First-principles data

The reaction Zr* + 4 F* + 3 HCl(g) → Zr vacancy + ZrFCl3(g) + 3 HF(g) at a top Zr atom (originally bonded to already come out onto the surface, 6.4 Å from its site, and has 6 F) on fluorinated monoclinic ZrO2(-111), with 18.0 F per nm² (in a rebuilt form of the surface, 1.33 nm² cell) was studied in rev-vdW-DF2//r2SCAN+rVV10 (remark: r2SCAN+rVV10 missed its lab check on which materials etch; the surface has many rebuilt forms, and lower ones may exist; the surface is metastable, as it has a lower form), where its overall reaction energy per removed atom equals 2.69 eV.
Within HSE06 on r2SCAN geometries, the metal with the most spin at an O vacancy (charge +1) in underdense amorphous InGaZnO4 of density 4.75 g/cm³ (remark: not checked against measurements; a learned potential made the glass; this method's Ga and In couplings were 30 to 70% too small in two measured radicals; the isotropic part lacks core polarization; such forms are almost never the stable ones; some sites may ionize in a larger cell) is found to have an isotropic ¹¹⁵In hyperfine coupling (mean over 20 sites where that is In) of 3557 MHz, an isotropic hyperfine coupling constant (hfcc) of indium-115, minimum for the 20 sites in which that atom is indium of 1763 MHz, a ¹¹⁵In contact hyperfine constant (max over sites where that atom is In, N = 20) of 6998 MHz, a scatter (1σ) of the isotropic ¹¹⁵In hyperfine coupling (over 20 sites where that is In) of 1503 MHz, an isotropic ¹¹⁵In hyperfine coupling (mean over the 6 sites where it's bonded to 3 O) of 4352 MHz and an isotropic ¹¹⁵In hyperfine coupling (mean over the 12 sites where it's bonded to 4 O) of 3107 MHz.
Within optB88-vdW//rev-vdW-DF2, MoO(PhEt) adsorbed on Mo(321) (PhEt: ethylbenzene) (remark: the same calculation in rev-vdW-DF2 missed its lab check) is found to have a reaction energy to form it from solid molybdenum and gaseous CH4, H2O and H2 of 3.37 eV.
polar orthorhombic ZrO2 (space group 29) with cation-site Al at 6.25% and compensating O vacancies on 1.56% of the O sublattice (one Zr30Al2O63 quasi-random supercell as a single-domain (001) film, equibiaxial strain of -2%, Voigt axes set with 1 on the long axis and 3 on the polarization vector counted from the fluorite structure) was studied in PBEsol (remark: not checked against measurements; functionals disagree widely), where its 33 component of the piezoelectric stress tensor e equals -0.49 C/m².